First-principles data

Within HSE, the point defect La_Zr in HfZrO₄ (HZO) [Pc] (polar orthorhombic phase, Hf and Zr in alternate (001) planes, charge 0, spin 1/2, about C1 symmetry, nucleus: O with 1 O at 2.08 Å, 2 Hf at 2.19 to 2.34 Å and 2 Zr at 2.21 to 2.27 Å, 2.08 Å from the atom with the most spin) (remark: a lower, rearranged state exists) is found to have an oxygen-17 hyperfine interaction tensor eigenvalue closest to zero of -7.94 MHz, an intermediate-magnitude principal value of the ¹⁷O hyperfine tensor of -8.43 MHz, a ¹⁷O principal hyperfine coupling constant (largest in magnitude) of -204 MHz and an A_iso^core(¹⁷O) of 56.0 MHz.
The band of the umbrella of CH3 bonded to N (4 modes per cell) at the reacting site after the step O-H* + HfCp(NMe2)3 → O-Hf(C5H5)(NMe2)2* + HNMe2 on SiO₂(101) (α-cristobalite, 4.9 single silanols/nm²) (1.6 nm² cell) was studied in r2SCAN+rVV10 (remark: such values missed their lab check in r2SCAN+rVV10; the product may have lower forms), where its intensity-weighted ⟨ν̃_harm⟩ equals 1444 1/cm and its harmonic wavenumber ν̃ of the deuterated analogue (D instead of H) equals 1078 1/cm.
Within r2SCAN+rVV10 on rescaled r2SCAN geometries, one fluorine atom captured by a single vacancy in Cu (copper) [Fm3̄m] (F next to 12 Cu, including the vacancy's formation, F taken from HF with release of H2) (remark: not checked against measurements) is found to have a solution energy E_sol excluding zero-point energy of 2.09 eV.
InMe3 adsorbed on bare GaN(10-10) (coverage 1.01 per nm², intact) was studied in HSE06-D3//r2SCAN+rVV10 (remark: not checked against measurements; at best metastable, as a reacted form is lower in r2SCAN+rVV10), where its electronic adsorption energy ΔE_ads, exothermic negative equals -1.92 eV.
Within HISS, a-In-Ga-Zn-O (In:Ga:Zn = 1:1:2) containing an H_i defect (162-atom sample no. 5, Fermi level at the conduction band minimum, against ½H2) (remark: a learned potential made the glass; not checked against measurements) is found to have a formation energy E^f[X^q] of the lowest-energy site, q = +1 of -0.63 eV and a formation energy at the energetically preferred site for net charge -1, taking only the hydride form for the -1 state of 0.44 eV.
Within r2SCAN on HSE06 geometries, Ga on Si's site in beta-Si3N4 [P63/m] (charge 0, spin 1/2, about Cs symmetry, nucleus: Si with 4 N at 1.72 to 1.77 Å, 1.77 Å from the atom with the most spin, mean of 2 alike) is found to have a ∫(ρ↑ − ρ↓) dV over the atom's Voronoi cell of -0.001 electrons.
Within r²SCAN, a Ga atom (bonded to 4 O; 3.48 Å from the defect) at interstitial H (charge -1; as H on metal; nearest metals Ga at 1.5 Å, Zn at 2.5 Å, In at 2.6 Å, Zn at 2.9 Å and In at 3.3 Å) in amorphous phase of InGaZnO₄ (270 K/ps quench) (remark: not checked against measurements; a learned potential made the glass; usually not the lowest form at this charge; without the cell's charged background, about 0.2 eV higher per unit of positive charge; with the core hole its sign may differ) is found to have an initial-state gallium 1s core-electron binding energy minus its mean value in the film without defects of -0.34 eV and a Ga 1s BE shift (initial state only, same atom, defective minus pristine) of 0.10 eV.
A Cl atom (in Cl3Si; bonded to Si; one of 2 alike) of reacted SiCl4 (split into Cl3Si (on Al and N) and Cl (on Al)) on clean AlN(101̄0) (coverage 1.08 per nm²) was studied in HSE06 ΔSCF on r2SCAN+rVV10 geometries (remark: its lab check passed, but had no case like this; other products may be lower), where its Cl 2p3/2 core ionization energy (relative to the vacuum level of the surface with no adsorbate, calibrated using one experimental peak) equals 204.89 eV.
The initial uptake of (1,3-cyclohexadiene)(p-cymene)ruthenium after the inhibitor (dimethylamino)trimethylsilane (100 Pa; a layer with a one-molecule gap in each cell wherever it stays, which leaves SiOCH with none) on bare Ru(0001) versus methylated amorphous SiO2 (a model of SiOCH), with 2.8 Si-CH3 and 1.4 OH per nm² (precursor at 10 Pa) was studied in transition-state theory on r2SCAN+rVV10 (no better than guessing on published processes) (remark: this method missed its lab check on sticking probabilities; first steps on ideal surfaces, not a film's selectivity; one patch of a glass that a learned potential made; the limits are for a further step that takes 1 s or no time; the slab may have a lower form; this approach missed its lab check on selectivity; uptake on Ru(0001) may be too high; uptake on SiOCH may be too low), where its lower limit of log10 of the uptake-rate ratio Ru(0001)/SiOCH at 150 °C equals 8.4, its lower limit of log10 of the uptake-rate ratio Ru(0001)/SiOCH at 250 °C equals 8.2, its lower limit of log10 of the uptake-rate ratio Ru(0001)/SiOCH at 350 °C equals 3.7, its log10(uptake rate on Ru(0001) / uptake rate on SiOCH) at 150 °C, upper limit equals 13.7, its log10(uptake rate on Ru(0001) / uptake rate on SiOCH) at 250 °C, upper limit equals 15.0 and its log10(uptake rate on Ru(0001) / uptake rate on SiOCH) at 350 °C, upper limit equals 15.8.
Within r²SCAN, wurtzite GaN with Y on 33.3% of the cation sites ((0001) film at +2% biaxial strain, one quasi-random Ga32Y16N48 cell) (remark: not checked against measurements) is found to have a clamped static relative permittivity perpendicular to the c axis of 12.33 and a static relative permittivity ε_r along c at constant strain of 16.66.
gaseous Hf(OMe)2 (name: dimethoxohafnium) was studied in PBE0-D3(BJ)//ωB97X-D3(BJ) (remark: not checked against measurements), where its VIE equals 6.52 eV, its first adiabatic ionization energy equals 6.01 eV, its adiabatic electron affinity E_ea equals 0.26 eV and its vertical detachment energy of the anion equals 0.49 eV.
Within r²SCAN, the Ti_Mo-H_i pair in Mo (molybdenum) [Im3̄m] (108-site supercell, 1.83 Å apart, sharing 2 host neighbours, H beside 3 Mo) (remark: not checked against measurements) is found to have an E_bind (> 0 attractive, < 0 repulsive) of 0.245 eV.
A C atom (bonded to 3 H and C; one of 2 alike) of intact adsorbed acetylacetone (enol) on clean MgO(100) (coverage 0.71 per nm²) was studied in r2SCAN+rVV10 (remark: at best metastable, as a reacted form is lower), where its shortest C–H bond length equals 1.09 angstrom, its d_max(C–H) equals 1.10 angstrom, its carbon–carbon bond length equals 1.49 angstrom and its height above the topmost non-hydrogen atom of the adsorbate-free surface equals 3.4 angstrom.
The point defect Nᵢ in 4H-silicon carbide (4H polytype, charge +2, spin 1/2, about Cs symmetry, nucleus: N with 1 C at 1.27 Å and 2 Si at 1.84 Å, part of the defect and with the most spin) was studied in r2SCAN on HSE06 geometries (remark: in a test radical the isotropic part was over 25% off the all-electron value), where its isotropic ¹⁴N hfcc equals 30.1 MHz and its b(¹⁴N) in A∥ = a + 2b equals 25.7 MHz.
The point defect P_Ga in α-gallium(III) oxide (charge +2, no free-carrier scattering, 1e20 defects/cm³) was studied in PBEsol (partly with r2SCAN force constants) + T-matrix and Boltzmann transport (remark: the same calculation in r2SCAN missed its lab check on dopants that give free carriers), where its average phonon-defect scattering rate at 1.5 THz due to the mass difference only equals 0.082 ns⁻¹, its average phonon-defect scattering rate at 2 THz due to the mass difference only equals 0.27 ns⁻¹, its average phonon-defect scattering rate at 3 THz due to the mass difference only equals 1.6 ns⁻¹, its average phonon-defect scattering rate at 4 THz due to the mass difference only equals 8.4 ns⁻¹, its average phonon-defect scattering rate at 6 THz due to the mass difference only equals 29 ns⁻¹ and its average phonon-defect scattering rate at 8 THz due to the mass difference only equals 36 ns⁻¹.
Within GGA-PBEsol, the (33-64)[1-100] symmetric tilt grain boundary in hcp Ru (remark: not checked against measurements; a lower structure may exist; may depend on the cell's size) is found to have a work of separation of 5.51 J m⁻².
Within optB86b-vdW, a 5-layer stack of WSe2 in AbA BcB AbA BaB AbA stacking (sites lettered from the bottom, anions in capitals) (remark: not checked against measurements) is found to have a valence band maximum with respect to the top-surface vacuum level of -5.035 eV and an E_CBM − E_vac (top side) of -3.976 eV.
An O atom (bonded to 2 Ga and 1 Zn at 1.81 to 1.99 Å) (the 3rd highest in coupling of 3 such) in Ga-Zn-O in the amorphous phase (Ga:Zn at. ratio 2:1) (defect-free, quenched sample 1) was studied in HSE06 on r2SCAN geometries (remark: such values missed their lab check; a learned potential made the glass), where its ¹⁷O quadrupolar coupling constant C_Q equals 5.53 MHz.
Within PBE0-D3(BJ)//ωB97X-D3(BJ), CH₂⁻ formation through loss of neutral SH in DEA to gaseous CH₂SH (parent molecule: sulfanylmethyl radical) (remark: not checked against measurements) is found to have a thermochemical reaction threshold ΔE(0 K) of 3.33 eV.
Within transition-state theory on r2SCAN+rVV10, the reaction RuO4 → RuO3* + O* on bare tetragonal W2N(001), of the β-Mo2N type (1.46 nm² cell, gas at 10 Pa) (remark: this method missed its lab check on sticking probabilities; a higher saddle may lie on the way; other bonds change too; the saddle may be that of another motion; the slab has a lower form) is found to have an activation energy for reaction out of the adsorbed state from the Arrhenius equation at 250 °C of 1.04 eV, a log10 of the first-order pre-exponential factor for reaction of the adsorbed species in s⁻¹ at 250 °C of 13.7, a log10 of the first-order rate constant for reaction of the adsorbed species, in s⁻¹, at 250 °C of 3.6 and a log10 of the forward turnover frequency in s⁻¹ at 250 °C, neglecting the reverse reaction of 3.5.
Within ωB97M-V/SMD//B3LYP-D4 with no outer waters, aqueous [MoOF5]²⁻ (octahedral, doublet) is found to have a partial charge on Mo from IAO population analysis of 1.95 e, an average intrinsic atomic orbital (IAO) charge per F ligand of -0.66 e, a partial charge of the oxo oxygen in the intrinsic atomic orbital basis of -0.63 e and an electron spin population at the molybdenum centre of 0.94.
Interstitial H (charge 0; as H on metal; nearest metals Zn at 1.8 Å, Ga at 2.5 Å, Ga at 2.9 Å, Ga at 3.0 Å and Ga at 3.1 Å) in a-In–Ga–Zn–O with cation ratio In:Ga:Zn = 1:2:1 was studied in LAK on r2SCAN geometries (remark: not checked against measurements; a learned potential made the glass; this form is never the stable one in HSE06), where its standard deviation σ of the entire In, Ga and H hyperfine pattern in ESR equals 20.3 mT, its residual In, Ga and H hyperfine-induced ESR width without the dominant nucleus (SD of the full spectrum about its centre) equals 3.5 mT and its spin participation ratio (as a fraction of a cell of about 170 atoms) equals 0.028.
the gas-phase reaction V(SiH3)Cl3 → VCl3 + SiH3 was studied in CCSD(T)//PBE0-D3(BJ) (remark: not checked against measurements; the program warned about an electronic state), where its bond-breaking enthalpy at 298 K equals 165.9 kJ mol⁻¹.
Within rev-vdW-DF2//r2SCAN+rVV10, the reaction MoOCl4 → MoOCl3* + Cl* on amorphous-like RuO₂ layer on Ru(0001) with 3.8 surface OH per nm² (modelling Ru's native oxide) (1.57 nm² cell) (remark: not checked against measurements; its electronic state is in doubt; one patch of a glass that a learned potential made) is found to have an adsorbed-product state energy with respect to the isolated reactants (with annealing of the surface) of -1.64 eV.
H on P's site in zinc-blende InP [F-43m] (neutral, H relaxed off the site, like an interstitial beside a vacancy) was studied in PBEsol (partly with r2SCAN force constants) + T-matrix (remark: not checked against measurements), where its frequency of resonant phonon scattering equals 2.9 THz.
C [Fd-3m] (in uniaxial strain normal to (111), lateral lattice held) was studied in GGA-PBEsol (remark: not checked against measurements), where its ideal strength under uniaxial strain (first maximum of the true stress) equals 88.4 GPa and its critical engineering strain ε_c at peak tensile stress equals 13.1 %.
Interstitial Ge in zinc-blende GaAs [F-43m] (in the lowest form on its migration path) was studied in GGA-PBEsol (remark: the same calculation in r2SCAN missed its lab check), where its relaxation volume for q = +2, E_F at the VBM equals 23.0 Å^3 and its charge-state +2 relaxation volume, Fermi level pinned to the conduction band edge equals 57.2 Å^3.
interfacial S in the Rh(111)/N-TaN(0001) coincidence interface (N-terminated TaN, WC structure type) (one solute atom per 1.00 nm², matched at 16:13 surface cells, rotated by 13.9°, TaN strained by 1.5% and 1.5%) was studied in GGA-PBEsol (remark: the same calculation in r2SCAN missed its lab check; an idealized interface, with no sites tried inside the TaN; the fracture surfaces are metastable), where its solute-induced change in the work of separation per solute atom in the Rice-Wang model, solute on the Rh side after fracture (negative = embrittling) equals -2.22 eV.
a slab of Pca2_1 ZrO₂(111) in contact on both sides with the V face of short-circuited VN(111) electrodes (6 cation planes thick, rock-salt VN strained to fit the film, abrupt single-domain model, polarization counted from cubic fluorite) was studied in PBEsol with a finer k-mesh on r2SCAN+rVV10 geometries (remark: the same calculation in r2SCAN+rVV10 missed its lab check; the electrode is strained by up to 6.5%; an electrode reconstructed; includes any change in the interface's bonding), where its electron barrier with polarization pointing away from the electrode minus that with it pointing toward the electrode equals -0.27 eV.
Within r2SCAN+rVV10//rev-vdW-DF2, the reaction Mo(C6H6)(NH3)* → Mo(NH3)* + C6H6* on Mo/N-terminated β-Mo2N(001) (remark: this method puts whole depositions too far uphill; close to its periodic image, so may depend on the cell's size) is found to have a ΔE_rxn (species adsorbed separately) of -0.33 eV.
Within r²SCAN, the point defect Ruᵢ in alpha-aluminum oxide [R3̄c] (net spin 2 μB at charge 0 and 1 μB at charge -1) (remark: the spin is unsure; a lower electronic state was found; one charge is never the lowest (negative U); one vibration describes it poorly; such values missed their lab check) is found to have a Huang–Rhys S of the final charge state 0 after a vertical transition at the geometry of charge state -1 of 83, an effective phonon energy at charge 0, 0/-1 configuration coordinate of 24 meV, an effective phonon energy at charge -1, 0/-1 configuration coordinate of 28 meV and a full width at half maximum of the emission band at 0 K for hole capture at charge -1 of 0.56 eV.
Within r2SCAN+rVV10, the etch step (*Si)3Si• + Br2(g) → (*Si)3SiBr + Br(g) (the dangling bond taking Br from Br2) on Si(111), with one H on each top Si atom (1.15 nm² cell) is found to have a shift in the out-of-plane dipole per cell relative to the pre-step surface (positive toward vacuum, after reaction and loss of any volatile product) of -0.11 e Å.